crystal; symmetry; functional; remark; ΔE_f [eV per atom]; lab value
rhombohedral SbRuFe₂O₆; R3; DFT-r2SCAN; doubtful: it includes the strain energy of another functional's geometry; -1.26; -
GeSi9; R3m; AM05; doubtful: it includes the strain energy of another functional's geometry; 0.01; -
orthorhombic K₅RbS₆; Amm2; DFT-PBE; -; -0.95; -
hexagonal Tm₈NiTl₃; P6₃mc; DFT-PBE; -; -0.31; -
orthorhombic W₂MoO₉; Cmmm; DFT-PBE; doubtful: it includes the strain energy of another functional's geometry; -2.02; -
trigonal Li₃Mg₅; P3m1; WC; doubtful: it includes the strain energy of another functional's geometry; -0.02; -
wurtzite BSb; -; DFT-r2SCAN; doubtful: it includes the strain energy of another functional's geometry; 0.30; -
Ta2WCo9; R3m; WC; doubtful: it includes the strain energy of another functional's geometry; -0.24; -
rhombohedral PdIn₂; R3m; rSCAN; doubtful: it includes the strain energy of another functional's geometry; -0.27; -
cubic MnAg; Pm3̄m; DFT-PBE; not the ground state; 0.17; -
hexagonal InAs; P6₃/mmc; PBE+D3(BJ); -; -0.01; InAs (F-43m): formation enthalpy -58.6 kJ/mol (298 K)
cubic In₃BP₄; P4̄3m; PET-OMat-S (machine-learned potential); -; -0.09; -